With rev-vdW-DF2, we obtain for Cu(CH3CH(CH3)NC(CH3)NC(CH3)CH3) adsorbed on Al/Cu-terminated θ-CuAl2(101) an intra-adsorbate Cu–N bond length of 1.97 Å.